{"compound": "SeBrF", "space_group": "P2_1, monoclinic", "method": "r²SCAN+D4", "crystal lattice energy [kJ mol⁻¹]": 56.9}